1. La1 Mg2 O6 Ta1 [C2/m]: r²SCAN average electron effective mass 0.62 m_0
2. Na2CdBr4 [Cmmm]: r²SCAN average electron effective mass 0.39 m_0
3. C2H6Mg [P21/c]: AM05 average electron effective mass 0.46 m_0
4. ordered SnS0.8Se1.2 [C2/m]: r2SCAN+D3(BJ) average electron effective mass 0.37 m_0